Ru4ScGe2 (space group P42/mnm) / PBEsol / bulk modulus 211 GPa
Cu2CaO3 (space group Pmmn) / r2SCAN+U / bulk modulus 64 GPa